Calculated properties

According to LAK on r²SCAN geometries, an O atom (bonded to 1 In and 2 Ga; 2.13 Å from the defect) at an O vacancy (charge +2; the missing O was bonded to 3 In and 1 Ga; nearest metals In at 2.2 Å, Ga at 2.2 Å, In at 2.4 Å, In at 2.9 Å and Zn at 3.5 Å) in am-InGaZnO₄ (remark: such values missed their lab check; a learned potential made the glass) has a ¹⁷O QCC (C_Q) of 5.00 MHz.